First-principles data

Compound  Symmetry  Functional  Remark  Result
SnCdSe2  P4/mmm  r2SCAN  -  density of states within about 0.4 eV of the Fermi level 0.159 states/eV per atom; shear modulus (Hill average) 28.96 GPa; Young's modulus (Hill average) 74.85 GPa; highest zone-centre vibration of the computed cell 126.8 cm⁻¹; energy of mixing from CdSe and SnSe in the Fm-3m structure 13.58 meV/atom; Poisson's ratio (Hill average) 0.292
Ga3ScZn2O8  R-3m  MACE-MPA-0 (machine-learned potential)  without LO-TO splitting  highest zone-center phonon 634 cm-1
Cd6MgSe6Te  R3m  LDA  -  formation energy -0.57 eV/atom
IrPbLiH6  F-43m  r2SCAN+rVV10  doubtful  hole mass (harmonic mean over directions) 1.862 m_e